According to rev-vdW-DF2, c-C(CHCH)CCCHCH/Ru(10-15) has a closest C(ads)–Ru(surf) contact of 2.02 angstrom and a r_max(C–C), adsorbate-internal bonds of 1.48 angstrom.